Within HSE06 on r2SCAN+rVV10 geometries, polar orthorhombic (Pca21) HfO2 with Ce on 12.5% of the cation sites (clamped to the polar phase's (111) plane at +2% biaxial strain, in its own lowest orientation, one quasi-random Hf28Ce4O64 cell) (remark: not checked against measurements) is found to have a computed band gap (counting any defect levels) of 3.75 eV.
anatase TiO2:Er,F (1 Er replacing Ti, 1 F replacing O, 16-formula-unit cell) (lowest arrangement found, stress-free, space group Pm) was studied in DD-PBE0 on r2SCAN+rVV10 geometries (remark: not checked against measurements; 4f levels left out), where its computed band gap equals 3.61 eV.
polar orthorhombic (Pca21) Hf0.5Zr0.5O2 (clamped to the polar phase's (101) plane at -1% biaxial strain, in its own lowest orientation, one quasi-random Hf16Zr16O64 cell) was studied in HSE06 on r2SCAN+rVV10 geometries (remark: not checked against measurements), where its computed band gap equals 5.74 eV.
Within GGA-PBEsol, wurtzite GaN with Ca on 16.7% of the cation sites and Zr on 16.7% of the cation sites ((0001) film at 0% biaxial strain, one quasi-random Ga32Ca8Zr8N48 cell) (remark: the same calculation in HSE06 missed its lab check) is found to have a computed band gap (counting any defect levels) of 1.32 eV.
polar orthorhombic (Pca21) HfO2 with Mg on 3.12% of the cation sites, compensating vacancies on 1.56% of the O sites and uncompensated vacancies on 3.12% of the O sites (stress-free, one quasi-random Hf31MgO61 cell) was studied in LDA (remark: not checked against measurements), where its computed band gap (counting any defect levels) equals 1.46 eV.
Within HSE06 on r2SCAN+rVV10 geometries, polar orthorhombic (Pca21) Hf0.5Zr0.5O2 with Ba on 6.25% of the cation sites and compensating vacancies on 3.12% of the O sites ((001) film at +2% biaxial strain, one quasi-random Hf15Zr15Ba2O62 cell, lowest unconstrained path found for polarization reversal in 32 formula units) is found to have a computed band gap (at the transition state) of 5.55 eV.
polar orthorhombic (Pca21) Hf0.5Zr0.5O2 with Sc on 3.12% of the cation sites and H on 1.56% of the anion sites (stress-free, one quasi-random Zr16Hf15ScO63H cell) was studied in LDA (remark: not checked against measurements), where its computed band gap (counting any defect levels) equals 4.00 eV.
Al0.75Sc0.25N in the layered hexagonal form with layers held flat, 2.08% of cation sites and 2.08% of N sites vacant as compensating vacancies (stress-free, one quasi-random Al35Sc12N47 cell) was studied in HSE06 on r2SCAN+rVV10 geometries (remark: this method missed its lab check), where its computed band gap (counting any defect levels) equals 2.34 eV.
wurtzite GaN with Be on 25% of the cation sites and Zr on 25% of the cation sites (stress-free, one quasi-random Ga24Be12Zr12N48 cell) was studied in r2SCAN+rVV10 (remark: the same calculation in HSE06 missed its lab check), where its computed band gap (counting any defect levels) equals 2.43 eV.
rock salt AlN with P on 4.17% of the anion sites (stress-free, Al48P2N46 cell) was studied in GGA-PBEsol (remark: the same calculation in HSE06 missed its lab check), where its computed band gap (counting any defect levels) equals 2.56 eV.
a bilayer of GaSe-type GaInS2 (S-Ga-In-S from the bottom) on GaSe-type GaInS2 (S-In-Ga-S from the bottom) in AbbA CbbC stacking (sites lettered from the bottom, anions in capitals) was studied in HSE06 on r2SCAN+rVV10 geometries (remark: not checked against measurements), where its computed band gap equals 2.46 eV.
wurtzite GaN with Be on 8.33% of the cation sites and Ti on 8.33% of the cation sites (stress-free, one quasi-random Ga40Be4Ti4N48 cell, lowest unconstrained path found for polarization reversal in 48 formula units) was studied in HSE06 on r2SCAN+rVV10 geometries, where its computed band gap (at the transition state) equals 3.06 eV.
a heterobilayer with HfS2 on top of polar CuGaP2Se6 (√3×√3 on 1×1 cells, rotated by 30°, the polar layer strained to fit, the polar layer's dipole towards HfS2, which lies on its side with the Cu) was studied in rev-vdW-DF2 (remark: not checked against measurements), where its computed band gap equals 0.24 eV.
Within HSE06 on r2SCAN+rVV10 geometries, HfO2 in the polar orthorhombic Pca2_1 structure with Y replacing 12.5% and Ti replacing 6.25% of the cations, charge-balanced by vacancies on 3.12% of the O sites (stress-free, one quasi-random Hf26Y4Ti2O62 cell) (remark: not checked against measurements; the polar phase is strongly distorted) is found to have a computed band gap (counting any defect levels) of 4.59 eV.
monoclinic Hf0.5Zr0.5O2 (P21/c) alloyed with Y and V at 9.38% and 9.38% of the metal sites, respectively (stress-free, one quasi-random Hf13Zr13Y3V3O64 cell) was studied in HSE06 (remark: not checked against measurements), where its computed band gap (counting any defect levels) equals 3.65 eV.
Within r2SCAN+rVV10, Pca2₁ ZrO2 with Sc on 12.5% and Mo on 6.25% of the cation sites (stress-free, one quasi-random Zr26Sc4Mo2O64 cell) (remark: not checked against measurements) is found to have a computed band gap (counting any defect levels) of 2.10 eV.
Within DD-PBE0 on r2SCAN+rVV10 geometries, SrZrO3 perovskite with combined Bi_Sr and K_Sr substitution (1 and 1 per 8 f.u.) (lowest arrangement found, stress-free, space group P1) (remark: not checked against measurements; functionals give different space groups) is found to have a computed band gap of 5.42 eV.
Within DD-PBE0 on r2SCAN+rVV10 geometries, BaO in the rock-salt structure with Mg occupying 1 of the 16 Ba sites in the cell (stress-free, space group R3m) (remark: not checked against measurements) is found to have a computed band gap of 4.19 eV.
rock salt AlN with B on 8.33% of the cation sites and Gd on 8.33% of the cation sites (stress-free, one quasi-random Al40B4Gd4N48 cell) was studied in HSE06 on r2SCAN+rVV10 geometries (remark: this method missed its lab check; 4f levels left out), where its computed band gap (counting any defect levels) equals 3.94 eV.
Sn-doped polar orthorhombic Hf0.5Zr0.5O2 (Pca2₁) with Sn on 6.25% of cation sites ((111) film at -2% biaxial strain, one quasi-random Hf15Zr15Sn2O64 cell, uniform polarization reversal through the tetragonal structure) was studied in HSE06 on r2SCAN+rVV10 geometries, where its computed band gap (at the transition state) equals 5.56 eV.
Within HSE06 on r2SCAN+rVV10 geometries, In-doped wurtzite GaN with In on 16.7% of cation sites ((0001) film at +1% biaxial strain, one quasi-random Ga40In8N48 cell, lowest unconstrained path found for polarization reversal in 48 formula units) is found to have a computed band gap (at the transition state) of 2.49 eV.
AlN in the NaCl (B1) structure containing 4.17% boron and 4.17% lanthanum on the metal sites (stress-free, one quasi-random Al44B2La2N48 cell) was studied in r2SCAN+rVV10 (remark: the same calculation in HSE06 missed its lab check), where its computed band gap (counting any defect levels) equals 3.98 eV.
Within LDA, Sb-doped rutile TiO2 (4 Sb on Ti sites and 1 Ti vacancy per 16 formula units) (lowest arrangement found, stress-free, space group C2/m) (remark: not checked against measurements; the rutile cell can't hold a distortion that may lower it) is found to have a computed band gap of 1.90 eV.
HfO2 in the orthorhombic Pbcn structure with 12.5% Al and 6.25% W substitution on the cation sublattice (stress-free, one quasi-random Hf26Al4W2O64 cell) was studied in LDA (remark: not checked against measurements), where its computed band gap (counting any defect levels) equals 2.57 eV.